First-principles data

r2SCAN predicts that a Cl-on-O substitution ($\mathrm{Cl_{O}}$) (site 7 of 7) in Eu$_2$CoS$_2$Te$_2$O$_{14}$ (#2) (site fraction 1/28) (remark: doubtful) has a net magnetic moment of the simulation cell (spin only) of 31.83 μ_B and a largest local magnetic moment (spin contribution) of 6.303 μ_B.

r²SCAN+rVV10 gives Sc2ZrCo3 (P4/mmm) a density of states within about 0.2 eV of the Fermi energy of 0.376 states/eV per atom, a spin polarization P close to the Fermi level of 44.51 % and a largest local magnetic moment (spin contribution) of 1.221 μ_B.